Task: estimate the ωB97M-V//ωB97X-D3(BJ) result for the formation of RhH(CH$_{2}$CHCH$_{2}$)I(CO)$_{2}$ from Rh(CH$_{2}$CHCH$_{2}$)(CO)$_{2}$ and HI by gas-phase oxidative addition (remark: this method missed its lab check on transition metals' reaction enthalpies; the path may end in a higher isomer of the product).
Answer: molar reaction enthalpy Δ$_{r}$H at T = 298 K -63.6 kJ mol⁻¹, molar Gibbs energy change on reaction at 100 °C and a pressure of 1 bar -4.4 kJ mol⁻¹, molar Gibbs energy change on reaction at 200 °C and a pressure of 1 bar 11.7 kJ mol⁻¹, molar Gibbs energy change on reaction at 300 °C and a pressure of 1 bar 27.7 kJ mol⁻¹ and molar Gibbs energy change on reaction at 400 °C and a pressure of 1 bar 43.7 kJ mol⁻¹

Task: estimate the HSE result for As on N's site in wurtzite GaN (space group P63mc) (charge +1, spin 1/2, about C1 symmetry, nucleus: Ga with 3 N at 1.92 to 1.93 Å and 1 As at 2.29 Å, 2.29 Å from the atom with the most spin) (remark: the isotropic part lacks core polarization).
Answer: gallium-69 contact hyperfine constant -48.3 MHz and dipolar hyperfine coupling T(⁶⁹Ga) (A∥ = A$_{iso}$ + 2T) -1.74 MHz

Q: What does HSE give for a Si dangling bond (backed by two Si and one O) with added H near the interface of HfO2/SiO2 on Si(001) (0.5 Å into the Si from interface 4, the lower (001) face of Si against SiO2) (remark: one site in one model; a lower structure may be missing; this method missed its lab check)?
A: The E$_{bind}$ (E$_{F}$ at Si VBM, relative to interstitial H at 6.5 Å depth in Si, positive = bound) is 1.96 eV, the energy required to move the bound H to an interstitial site 6.5 Å into the Si when the Fermi level lies at mid-gap of Si is 2.77 eV and the E$_{b}$ (relative to H_i at 6.5 Å depth in Si, E$_{F}$ = E$_{C}$ of Si, positive if bound) is 2.62 eV.

Task: estimate the PBEsol ΔSCF on r2SCAN+rVV10 geometries result for a surface W atom (bonded to 10 W, and to 2 N of the adsorbate; level with the adsorbate-free surface's top heavy atom; one of 2 alike) beside reacted N2O (split into N2 (on W) and O (on W)) on clean W(110) surface (adsorbed at a surface density of 0.88 × 10¹⁴ per cm²) (remark: its lab check passed, but had no case like this; other products may be lower).
Answer: tungsten 4f7/2 electron binding energy below the Fermi level after calibration against a single experimental peak 31.46 eV and W 4f7/2 BE shift from the substrate signal 0.06 eV